Within HSE06 hybrid DFT, a neutral Hf-on-Ir antisite in Hf3Ir2Au3 (P-62m) (24-atom cell, from the pure elements) (remark: doubtful: it includes the strain energy of another functional's geometry) is found to have an energy of formation of 4.1 eV.
Within MS-PBEl, the ZrAl2Si (100) surface (I4/mmm) (5.7 Å film) is found to have a surface energy of 1.7 J m-2.
Within HSE06 hybrid DFT, substitutional Bi on the Sb site in Al5AsSb4 (I-4) (1 in 16) is found to have a calculated largest Eg near the Fermi energy of 1.765 eV and a calculated energy of the lowest unoccupied state relative to the highest occupied state of 1.765 eV.
A neutral Ni vacancy defect (site 2 of 2) in PtNi6Ge (P-6m2) (24-atom cell, from the pure elements) was studied in optPBE-vdW (remark: doubtful: it includes the strain energy of another functional's geometry), where its energy of formation equals 0.7 eV.
Within r2SCAN+rVV10, PtNi2Te3SeS2 (P1) is found to have an atomic volume of 20 Å^3/atom.
Within r2SCAN meta-GGA, substitutional vanadium on the Cu site in T′-lanthanum cuprate (1 in 5) is found to have an a of 4.043 Å, a c lattice constant of 12.49 Å, a mean dopant–neighbour distance over the 4 closest atoms of 1.830 Å and a ΔV_atom/V_atom of 1.532 %.
LaScPd10Ge4 (C2/m) was studied in optB88-vdW (remark: doubtful: it includes the strain energy of another functional's geometry), where its formation enthalpy equals -0.6 eV/atom.
Within GGA-PBEsol, Ti2TaRh3 (P4/mmm) is found to have a formation enthalpy of -0.7 eV/atom.
Sn2Se3Te (Pm) was studied in optB88-vdW (remark: doubtful: it includes the strain energy of another functional's geometry), where its formation enthalpy equals -0.2 eV/atom.
A slab model of the (010) surface of Nb3Ru (about 9 Å thick ({110} on the underlying cubic axes), with Ta for the outermost Nb) was studied in HSE06 hybrid DFT, where its workfunction equals 4.7 eV.
KAgCl3 (C2/c) was studied in HSE06 hybrid DFT, where its calculated E_gap equals 0.0 eV.
the RbK5P2 (11-20) surface (P3m1) (8.5 Å film) was studied in HISS, where its E_vac − E_CBM equals 1.9 eV.